## Ga2AlP3 (space group Cmc21, #36), Cmc21 order with 56% unlike pairs
GGA-PBEsol results
energy relative to the Cmc21 order with 44% unlike pairs: 0.759 meV/atom